K₂ScF₅ (space group P4/mmm) / DFT-PBEsol / energy of formation: -3.38 eV per atom
eta-Ti₃N₂ (space group R3̄m), under 15 GPa / DFT-r2SCAN (remark: without LO-TO splitting) / top optical phonon: 602 cm⁻¹
Sc₂GeS₄ (space group R3̄m) / rVV10 / volume: 23.3 Å³ per atom
Cd₄Bi₆O₁₃ (space group Amm2) / DFT-r2SCAN / density: 8.653 g/cm³ / mean distance to the nearest neighbour: 2.124 Å / lattice constant a: 7.333 Å / lattice constant b: 17.27 Å / lattice constant c: 5.793 Å / mean distance from the Cd site to its 7 nearest neighbours: 2.431 Å